Simulation summary

DD-r²SCAN run on indium gallium zinc oxide (P2/m), Zn-site vacancy, cation-ordered cell, M = 0 μB at charge 0, M = 1 μB at charge -1, metastable structure in charge state 0 (remark: one charge is never the lowest (negative U); may be a broken-symmetry spin state; the carrier changes its orbital on the way; from an extrapolated curve; such barriers missed their lab check, and real ones can be far lower) finished: hole capture barrier E_b (classical, CCD, initial charge state q = -1) = 0.03 eV
B2GP-PLYP-D3(BJ)//ωB97X-D3(BJ) run on gaseous AlH(NEtMe2), name: (ethyldimethylamine)hydridoaluminium (remark: not checked against measurements; more diffuse functions might bind the anion more; the ion is at best metastable; a dipole-bound anion wouldn't show in this basis) finished: adiabatic electron affinity (anion is a weakly bound complex of fragments) = -0.44 eV
ωB97M-V with measured sublimation enthalpies run on RuF₅ + 5/2 SiH(CH₃)₃ → Ru + 5/2 SiF(CH₃)₃ + 5/2 HF (solid Ru, all other species gaseous) (remark: this method missed its lab check) finished: ΔH_r at 298 K = -9.50 eV
LDA on r²SCAN+rVV10 geometries run on O dopant on the N sublattice at the (213̄0)-plane 180° domain wall in wurtzite AlN, IDB*, 1 kink/2½ cells, kinks shift with the DW step, ε_biaxial = -2% ⊥ polar axis, q = +1, 1 defect/81 Å² of DW (remark: not checked against measurements; uncorrected for its images' field, which can attract the wall) finished: binding energy of the defect to the domain wall, positive for attraction = 0.158 eV, absolute difference in defect energy between the two domains = 0.000 eV
rev-vdW-DF2//r²SCAN+rVV10 run on MgF₂ bulk (P42/mnm), etch reaction MgF2(s) + HCl(g) → MgFCl(g) + HF(g) (remark: only r2SCAN+rVV10 has a lab check's verdict) finished: overall reaction energy, normalized per atom removed = 3.68 eV
RPBE run on host Si-O bond close to the interface of an amorphous HfO₂ film on amorphous SiO₂, 1.3 Å into the amorphous SiO2 from interface 1, total charge 0, reaction: Si-O + HF → Si-F + H-O (remark: one path at one site in one model; an end point may not be fully relaxed; the path dips below its start; not checked against measurements) finished: energy change of the reaction (products minus reactants) = 1.51 eV
r²SCAN+rVV10 run on fivefold-coordinated site on the α-AlF₃ (011̄2) surface, reaction Al* + F* + Ga(NMe2)3(g) → Al(NMe2)* + GaF(NMe2)2(g) at a top Al atom (originally bonded to 5 F), simulation cell with a 1.92 nm² cross-section parallel to the surface (remark: not checked against measurements; a state may be metastable) finished: energy of reaction for ligand uptake = 0.49 eV
r²SCAN+rVV10 run on Mg/Ta co-substituted wurtzite AlN with cation-site fractions of 25% Mg and 12.5% Ta, single-domain (0001) epitaxial film, -3% biaxial strain, alloy modeled by one Al₃₀Mg₁₂Ta₆N₄₈ SQS (remark: not checked against measurements) finished: elastic modulus C11 = 343 GPa, elastic modulus C12 = 160 GPa, elastic modulus C13 = 115 GPa, elastic modulus C33 = 313 GPa, elastic modulus C44 = 77 GPa
PBE0-D3(BJ)//ωB97X-D3(BJ) run on the gas-phase dissociative ionization e⁻ + RuO2Cl2 → RuO2Cl + Cl⁺ + 2 e⁻ (remark: not checked against measurements) finished: thermochemical threshold at 0 K = 15.34 eV
r²SCAN + spin-orbit coupling + Boltzmann transport with a constant mean free path run on YCuAl (P6̄2m), cell and coordinates from the r²SCAN meta-GGA (remark: not checked against measurements) finished: relative resistivity change in a transverse magnetic field (orbital effect, averaged over three axes, B times mean free path of 100 T nm) = 2.6 %, relative resistivity change in a transverse magnetic field (orbital effect, averaged over three axes, B times mean free path of 1000 T nm) = 51 %, longitudinal orbital MR (three-axis average, field × mean free path = 100 T nm) = 1.1 %, longitudinal orbital MR (three-axis average, field × mean free path = 1000 T nm) = 20 %
TASK on r²SCAN geometries run on In-site-doped InGaZnO₄ (R3m, Ta/(Ta + In) = 6.25 at.%, N_Ta = 7.7×10²⁰ cm⁻³), crystal with separate Ga and Zn layers, neutral dopants in a periodic supercell, undoped r2SCAN lattice parameters, without SOC (remark: the same calculation in HSE06 missed its lab check) finished: calculated doped-minus-undoped band gap difference using the host-like band edges = -0.066 eV
optB88-vdW//rev-vdW-DF2 run on CNC(CH₃)NC* on Ni(111) (remark: the same calculation in rev-vdW-DF2 missed its lab check) finished: formation energy w.r.t. CH₄(g) + NH₃(g) + H₂(g) = 4.88 eV
r²SCAN run on the (-112) twin boundary in monoclinic ZrO2 (remark: not checked against measurements; a lower structure may exist; may depend on the cell's size) finished: ideal work of separation = 1.60 J m-2
r²SCAN+rVV10 with HSE06 band edges run on α-germanium monoselenide (Pnma), Si-on-Se substitution finished: (0/-2) defect level above the top of the valence band = 0.47 eV, (0/-2) defect level below the bottom of the conduction band = 0.88 eV
r²SCAN run on LiPd (P6̄m2), cell and coordinates from the r²SCAN meta-GGA finished: average carrier speed at the Fermi level = 9.59 ×10⁵ m/s
rev-vdW-DF2 run on CHOH* → CH* + OH* on Al-terminated RuAl(100) finished: length of the breaking C-O bond in the transition state = 1.83 Å, rigid-slab imaginary frequency at the first-order saddle point, given as a positive number = 281 1/cm, net adsorbate charge at the transition state from Bader analysis = -1.57 e, ΔE_ZPE‡ for the forward reaction = -0.04 eV
RPBE//rev-vdW-DF2 run on tetragonal MoSi₂(112) slab with Si termination and a CH₃C adsorbate layer, 1.24 nm² of surface per periodic cell (remark: not checked against measurements) finished: mean reaction energy per adsorbate for forming the adlayer from CH₄(g) and H₂(g), at 0.8 nm⁻² = 2.04 eV, mean reaction energy per adsorbate for forming the adlayer from CH₄(g) and H₂(g), at 2.4 nm⁻² = 2.02 eV, mean reaction energy per adsorbate for forming the adlayer from CH₄(g) and H₂(g), at 9.7 nm⁻² = 3.22 eV
r²SCAN+rVV10 run on perovskite CaTiO3, (001) film at +3% biaxial strain, space group Pmn21, pseudocubic axes a ≤ b (remark: not checked against measurements) finished: lattice parameter a = 3.923 Å, b-axis lattice constant = 3.923 Å, c-axis lattice constant = 3.741 Å, formula unit volume V_fu = 57.57 Å³, mean octahedron–anion–octahedron bond angle = 153.9 °
HSE06 on r²SCAN geometries run on a-InGaZnO (In:Ga:Zn = 2:2:1), Zn atom (bonded to 4 O at 1.95 to 2.04 Å), pristine structure from quench run 4 (remark: such values missed their lab check; a learned potential made the glass) finished: ⁶⁷Zn quadrupole coupling constant (C_Q) = -4.5 MHz
PBE0-D3(BJ)//ωB97X-D3(BJ) run on the gas-phase dissociative electron attachment e⁻ + SiMe3(acac) → SiMe3 + acac⁻, acac: acetylacetonato (remark: not checked against measurements) finished: thermochemical threshold at 0 K = 1.33 eV
RPBE run on hcp titanium, substitutional In impurity (remark: the same calculation in PBEsol missed its lab check) finished: lowest principal elastic dipole moment (positive sign: defect expands the lattice) = 1.9 eV, second-largest principal component of the elastic dipole tensor (positive if the defect expands the lattice) = 1.9 eV, largest eigenvalue of the defect force-dipole tensor (positive when the defect expands the lattice) = 4.6 eV
PBEsol ΔSCF on r²SCAN+rVV10 geometries run on amorphous SiO₂ bearing 4.1 OH groups per square nanometer, C atom (in a molecule with no bond to the surface; bonded to O and Ru; one of 2 alike) of intact adsorbed RuCpEt(CO)2, adsorbed at a surface density of 0.69 × 10¹⁴ per cm² (remark: its lab check passed, but had no case like this; one small patch, and a learned potential made the glass; the surface is metastable, as it has a lower form) finished: C 1s binding energy (referenced to the vacuum level of the adsorbate-free surface, calibrated to one measured line) = 292.15 eV
HSE run on α-Si3N4 (P31c), C on N's site, on the 2a site with 3 Si neighbours at a mean 1.73 Å (remark: not checked against measurements) finished: highest thermodynamically stable charge state = 1 e, lower end of the stable charge-state range = -1 e
PBEsol on r²SCAN geometries run on molybdenum (Im3̄m), Cu_Mo at the (112) CTB (remark: not checked against measurements) finished: E_seg at the site nearest the fault plane, negative for binding = -0.071 eV, E_seg at the most stable site near the fault, negative for binding = -0.324 eV
ωB97M(2) with measured sublimation enthalpies and rev-vdW-DF2's formation energy of the solid run on reaction Ni(tmeda)Cl2(g) + 11/3 AlH3(N(CH3)3)(g) → NiAl3(s) + 2/3 AlCl3(g) + tmeda(g) + 11/3 N(CH3)3(g) + 11/2 H2(g), tmeda: tetramethylethylenediamine (remark: the same calculation in ωB97M-V missed its lab check) finished: ΔH_r at 298 K = -1.65 eV
ωB97M(2)//PBE0-D3(BJ) run on the gas-phase reaction SiMe3(iPr) → SiHMe3 + propene (remark: not checked against measurements) finished: enthalpy of activation, ΔH‡, at T = 298 K for one step = 381.3 kJ mol⁻¹
r²SCAN+rVV10//rev-vdW-DF2 run on reaction Ni(Cp)* → Ni(cyclo[CCHCHCHCH])* + H* on Al/Ni-terminated NiAl(110) precovered with 1.8 Ni(Cp) per nm², 1.64 nm² of surface per periodic cell (remark: this method puts whole depositions too far uphill) finished: ΔE_rxn (species adsorbed separately) = 0.72 eV
r²SCAN run on single O atom inserted into amorphous WN, most stable position in a single cell, tungsten neighbors at 1.99, 2.11, 2.17 and 2.18 Å (remark: a learned potential made the glass) finished: Bader effective charge of O = -1.22 e, approximate V̄_O per atom = 9.2 Å³, displacement of the most displaced host atom (W) = 0.54 Å
optB88-vdW//r²SCAN+rVV10 run on clean Co(0001), reaction Ru(tmm)(CO)3 → Ru(tmm)(CO)2* + CO* (Ru(tmm)(CO)3 = tricarbonyl(trimethylenemethane)ruthenium) at a full inhibitor layer of aniline (bound by aniline → C6H6N* + ½ H2; 2.0 per nm²), less one molecule per cell,, cell footprint 1.47 nm² (remark: not checked against measurements) finished: reaction energy from the separated reactants to the adsorbed products = -3.30 eV
r²SCAN+rVV10 run on amorphous HfO₂ surface bearing 6.7 OH groups per nm², reaction [C2H5O]* + HfCl4 → Cl* + [C2H5O]HfCl3 at a full inhibitor layer of ethanol (bound by EtOH + OH* → C2H5O* + H2O; 5.9 per nm²), cell footprint 1.19 nm² (remark: not checked against measurements; one patch of a glass that a learned potential made) finished: energy of the separated products relative to the separated reactants = -0.29 eV
r²SCAN run on GaN:Ti with compensating cation vacancies, layered hexagonal with the layers fixed flat, cation-site fractions 12.5% Ti and 4.17% vacant, σ = 0, single SQS configuration, Ga₄₀Ti₆N₄₈ (remark: not checked against measurements) finished: total energy relative to the wurtzite structure = 343.3 meV per formula unit
r²SCAN+rVV10 run on (NH₂ + H)/Si(100)-(2×1) (one pair per dimer, all NH₂ on one side of the row), F atom (bonded to Si of the surface; one of 2 alike) of reacted F2 (split into 2 × F (on Si)), adsorbed at a surface density of 0.85 × 10¹⁴ per cm² (remark: other products may be lower) finished: bond length between adsorbate F and surface Si = 1.61 Å, height above the topmost non-hydrogen atom of the adsorbate-free surface = -0.1 Å